First-principles data

## Rh3Sc2Si (R-3m)
r²SCAN results
electronic density of states at the Fermi level N(EF): 0.61 per eV per atom